Crystal & Functional & Interface energy [J/m²] \\
\hline
CuTe/c-BN (110) Schottky junction & r2SCAN & 3.30 \\
Dy/c-BN (110) Schottky junction & r2SCAN & 0.69 \\
Ga on F-terminated diamond(001) & r2SCAN & -3.35 \\
YRh5 on AlGaSb2(110) & r2SCAN & -0.83 \\
CoPt3 on GaN(000-1) & r2SCAN & 0.80 \\
ErPt3 on Si(110) & r2SCAN & -0.51 \\
Au2Bi on InGaAs2(001) & r2SCAN & 0.44 \\
TaN on AlP(110) & r2SCAN & 0.54 \\
VN/AlN (0001) Schottky junction & r2SCAN & 2.13 \\
TaNi$_2$Ga/Si (111) Schottky junction & r2SCAN & 0.00 \\
TaN on Ga2AsSb(110) & r2SCAN & 0.82 \\
Mg$_2$Er/AlGaN$_2$ (000$\bar{1}$) Schottky junction & r2SCAN & -0.45 \\
Sr/AlAs (001) Schottky junction & r2SCAN & -1.90 \\
Yb/InGaAs$_2$ (110) Schottky junction & r2SCAN & -3.01 \\
Zr$_5$Pb$_3$/AlN (000$\bar{1}$) Schottky junction & r2SCAN & 1.58 \\
Eu/GaN (000$\bar{1}$) Schottky junction & r2SCAN & -0.41 \\
Ca$_2$In/SiGe (110) Schottky junction & r2SCAN & -0.06 \\
VN/Cd$_2$SeTe (001) Schottky junction & r2SCAN & 1.01 \\
Yb$_3$Si$_5$/6H-SiC (0001) Schottky junction & r2SCAN & 1.71 \\
WN/InAlP$_2$ (001) Schottky junction & r2SCAN & -2.23 \\
NbN/InP (001) Schottky junction & r2SCAN & 1.14 \\
CrSi/β-Ga$_2$O$_3$ (100) Schottky junction & r2SCAN & 0.13 \\
ZrFe$_2$/4H-SiC (000$\bar{1}$) Schottky junction & r2SCAN & 0.66 \\
CrSi/3C-SiC (001) Schottky junction & r2SCAN & 1.94 \\